Calculated properties

## K2Pb2Ge2O7 (P-3, #147)
r2SCAN results
maximum eigenvalue of the hole effective-mass tensor: 6.725 m_0
splitting between the top two valence bands at the VBM: 0.49 eV